## ordered HfSe1.25S0.75 (No. 6), Pm order with 33% unlike pairs
PET-OMAD-S+D3(BJ) (machine-learned potential) results
E − E(Pm order, 54% unlike pairs): -2.942 meV per atom

## PtTa2S4Se2 (C2/m)
TM results
DOS within ~0.2 eV of EF: 0.146 states/eV per atom

## Y2CoPdC (No. 123), -1% biaxial strain in the (001) plane
SevenNet-0 (machine-learned potential) results
energy relative to the unstrained structure: 2.634 meV per atom
mean in-plane normal stress in the tension-positive convention: -2.388 GPa

## AuBr3 (P21/c)
r²SCAN+D3(BJ) results
remark: doubtful: it includes the strain energy of another functional's geometry
formation enthalpy: -0.4 eV/atom
lab value: formation enthalpy -53.26 kJ/mol (298 K)

## C14H4Se12 (No. 2)
rVV10 results
electron band mass: 2.30 m₀

## Mn2ZnC (R-3m)
mBEEF results
remark: doubtful: it includes the strain energy of another functional's geometry
formation enthalpy: 0.0 eV/atom

## Cu7Au2 (No. 162)
PBEsol results
computed electronic band gap: 0.0 eV

## ordered Cd0.5Hg0.5Se (No. 123)
TM results
DOS within ~0.4 eV of EF: 0.398 states/eV per atom

## GaAlNSb (No. 8), Cm order with 50% unlike pairs
PBEsol results
cell volume per atom: 18 A^3/atom

## GdCu2Ge2 (No. 139)
PBEsol+SOC results
net spin moment: 1.4 μ_B/atom

## tetragonal perovskite KNbO3, +2% biaxial strain in the (110) plane
WC results
computed electronic band gap: 1.5 eV

## ZrCuAl (No. 74)
r2SCAN results
cell volume per atom: 16 A^3/atom

## InB3NP3 (No. 6), at 12 GPa
LAK results
DOS within ~0.2 eV of EF: 0.213 states/eV per atom

## Hf2Co6B (No. 225), +1.5% biaxial strain in the (001) plane
PBEsol results
net spin moment: 0.3 μ_B/atom

## MnFe2PtNi2 (No. 12)
PBEsol results
formation enthalpy: -0.1 eV/atom

## Hf2ZrMoSe8 (No. 12)
rev-vdW-DF2 results
mass density: 6.730 g/cm3
average nearest-neighbor distance ⟨dNN⟩: 2.625 Å
unit cell dimension a: 12.59 Å
lattice parameter b: 7.252 Å
c lattice constant: 7.614 Å
conventional unit-cell parameter β: 123.4 degrees

## Fe3Co3Ni2 (No. 69)
HSE06 results
DOS within ~0.2 eV of EF: 0.372 states/eV per atom
electron spin polarization in an energy window around EF: -35.84 %
maximum spin magnetic moment on a single atom: 3.203 μB

## IrO2 (Pa-3)
PET-MAD-S 1.6 (machine-learned potential) results
shear modulus (VRH average): 170.1 GPa
Young's modulus (Voigt–Reuss–Hill average): 423.1 GPa
C11: 463.7 GPa
C12: 181.3 GPa
C44: 192.6 GPa
Poisson's ratio νH in the Hill approximation: 0.244

## 1T-PdSe2 (No. 164), +1.2% shear strain between [0001] and [1-100]
PBEsol results
DOS within ~0.2 eV of EF: 0.407 states/eV per atom
Fermi velocity averaged over the Fermi surface: 5.707 10⁵ m/s
energy relative to the unstrained structure: 0.157 meV per atom
shear stress σs: 0.262 GPa

## Sr2TaPt4Si3 (P-4m2)
r²SCAN+SOC results
formation enthalpy: -0.9 eV/atom

## NaBrF2 (No. 166), at 10 GPa
r2SCAN results
computed smallest valence-to-conduction band gap at the same k-point: 1.244 eV

## Mg2SnO4 (No. 12)
HSE06+BSE results
refractive index at 589 nm including excitonic effects: 1.932

## AgAuCu4 (C2/m)
PBEsol results
computed electronic band gap: 0.0 eV

## ordered AlP0.2Sb0.8 (No. 82), at 1.5 GPa
SCAN results
hole effective mass (harmonic mean over directions): 0.259 m₀

## In2BiS4 (No. 74)
PET-MAD-S 1.6 (machine-learned potential) results
remark: doubtful: it relaxed to a cell whose proportions differ from the given one's by over 8%; without LO-TO splitting
highest optical phonon frequency at Γ: 275 cm-1

## Co4Zn3Sn (No. 139)
r²SCAN+rVV10 results
formation enthalpy: 0.1 eV/atom

## IrF4 (No. 43), +0.5% biaxial strain in the (100) plane
MACE-MPA-0 (machine-learned potential) results
remark: doubtful: it relaxed to a cell whose proportions differ from the given one's by over 8%
cell volume per atom: 14 A^3/atom

## ordered Hg0.75Zn0.25Te (No. 38)
Stillinger-Weber (force field) results
ΔE relative to the I-42m configuration: 4.000 meV per atom

## SnPb4SeTe4 (No. 139)
r2SCAN results
formation enthalpy: -0.5 eV/atom

## RhCo4Ni (No. 156)
MACE-MPA-0 (machine-learned potential) results
C44: 78.43 GPa
Poisson's ratio νH in the Hill approximation: 0.293
longitudinal acoustic velocity (polycrystalline average): 5.949 km/s
aggregate shear-wave velocity VS: 3.218 km/s
θD^el: 471.0 K

## Pt5Ni7 (Cm)
PBEsol results
mass density: 15.39 g/cm3
average nearest-neighbor distance ⟨dNN⟩: 2.502 Å
unit cell dimension a: 11.05 Å
lattice parameter b: 3.682 Å
c lattice constant: 8.239 Å
conventional unit-cell parameter β: 116.8 degrees

## GaBiSe2 (R-3m), on the lattice of GaBiTe2
r2SCAN results
average nearest-neighbor distance ⟨dNN⟩: 3.099 Å
average Se-site bond length (6 nearest neighbors): 3.148 Å